CO2 (P42/mnm) (at a pressure of 4 GPa) was studied in HSE06+D3, where its length of lattice vector a equals 3.974 angstrom, its cell parameter along the c axis equals 4.489 angstrom, its D_calc equals 2.062 g cm⁻³, its average nearest-neighbor distance ⟨dNN⟩ equals 1.160 angstrom, its d_min(O–first shell) equals 1.160 angstrom and its longest center-to-vertex distance in the O coordination polyhedron equals 1.160 angstrom. As measured, CO2 (dry ice, Pa-3) at ambient pressure has a density of 1560 kg/m³, or 1.56 g/cm³.
Within PBEsol, CdPbSSe (R3m) is found to have a CBM effective mass of 0.60 mₑ.
Within LDA, TaSn2Pt2Te10 (C2/m) (remark: doubtful: it includes the strain energy of another functional's geometry) is found to have a formation energy of -0.16 eV atom⁻¹.
Within HSE06, MnFe8Pd2Ni (Pmm2) (under uniaxial strain of +1.2% in the [001] direction) is found to have a net magnetization of 2.46 μB/atom.
Within vdW-DF2, Sr2PdAg (P4/mmm) is found to have a formation energy of -0.72 eV atom⁻¹.
Within HSE06, Pb2CoWO6 (Fm-3m) is found to have a net magnetization of 0.30 μB/atom.
ordered Ba0.5Sr0.5NiSn (Cm) (biaxially strained by +1.5% in the (001) plane, cell otherwise fixed) was studied in LDA, where its N(E) within ~0.2 eV of EF equals 0.625 states/eV per atom.
Within SCC-DFTB+LJ (tight binding), C16H8O3 (P212121) is found to have a calculated bandgap energy of 3.28 eV.
Within SCAN+rVV10, YFeO3 (R-3c) is found to have a formation energy of -2.80 eV atom⁻¹.
NaF5 (I41/amd) was studied in PBEsol, where its cell volume per atom equals 13.2 A^3/atom.
Within AM05, CrPd6Zn (P4/mmm) (up-up-down spin configuration) (remark: doubtful) is found to have a ΔE relative to the FM-initialised state of -31.45 meV per Cr atom.
Cs2KZrOF5 (I4mm) was studied in LDA (remark: doubtful), where its mh* (harmonic average over directions) equals 3.550 mₑ.
Within PBEsol, Li8Ga (I4/mmm) is found to have a calculated bandgap energy of 0.00 eV.
Within SevenNet-0 (machine-learned potential), Co4PtNi (Pmm2) is found to have a Hill shear modulus of 68.44 GPa, an aggregate Young's modulus Y (VRH) of 187.9 GPa, a Poisson's ratio νH in the Hill approximation of 0.372, a longitudinal sound speed in the polycrystalline material of 5.395 km s⁻¹, an aggregate shear-wave velocity VS of 2.432 km s⁻¹ and an elastic-constant Debye temperature TD of 359.6 K.
BaCu2P2 (P4/nmm) (+1.5% (001) biaxial strain) was studied in r²SCAN, where its strain along the (001) plane normal equals -1.476 %.
Bi2RuTiO6 (C2/m) (at a pressure of 12 GPa) was studied in r²SCAN, where its length of lattice vector a equals 5.748 angstrom, its b-axis lattice constant equals 5.374 angstrom, its cell parameter along the c axis equals 7.657 angstrom, its D_calc equals 9.341 g cm⁻³, its average nearest-neighbor distance ⟨dNN⟩ equals 2.012 angstrom and its d_min(O–first shell) equals 1.888 angstrom.